First-principles data

Formula, Space group, System, Functional, Remark, Mean outward displacement of first-shell atoms from the defect site [angstrom], Largest displacement magnitude among host-lattice atoms [angstrom]
Ga3Al5N7P, P3m1, "neutral P-on-Ga antisite (site 3 of 3), 48-atom cell", r2SCAN meta-GGA, -, -0.367, 0.664
monoclinic Ge5S2Se2Te, #8, "neutral tellurium antisite on the selenium site (site 2 of 2), 30-atom cell", DFT (PBEsol), -, 0.085, 0.142
tetragonal LaMgSb2, #129, "neutral lanthanum vacancy, 64-atom cell", r2SCAN meta-GGA, -, -0.011, 0.106
GaAl2N3, P31m, "neutral N vacancy (next to 4 Al), 36-atom cell", r2SCAN meta-GGA, -, -0.021, 0.071
rhombohedral Al3In4P6As, #160, "neutral phosphorus antisite on the indium site (site 2 of 4), 42-atom cell", r2SCAN meta-GGA, -, -0.088, 0.166
tetragonal Al5RhZr, #123, "neutral rhodium vacancy, 28-atom cell", r2SCAN meta-GGA, -, -0.075, 0.076
monoclinic Al3Ga5P2As6, #6, "neutral gallium vacancy (site 2 of 5), 32-atom cell", r2SCAN meta-GGA, -, -0.067, 0.162
cubic YLiCs2I6, #225, "neutral lithium vacancy, 40-atom cell", r2SCAN meta-GGA, -, 0.023, 0.038
tetragonal SnPb7S8, #123, "neutral sulfur antisite on the lead site (site 4 of 4), 32-atom cell", r2SCAN meta-GGA, doubtful: the cell's symmetry or starting geometry may have kept it from a lower structure, 0.071, 0.089
trigonal Ga3CoLa3Ge2, #157, "neutral gallium antisite on the lanthanum site, 27-atom cell", r2SCAN meta-GGA, -, -0.022, 0.198
Y3ScO6, Cmc21, "neutral Sc vacancy, 40-atom cell", r2SCAN meta-GGA, -, 0.193, 0.489
tetragonal In4PAsSb2, #115, "neutral indium antisite on the antimony site, 32-atom cell", r2SCAN meta-GGA, -, -0.003, 0.092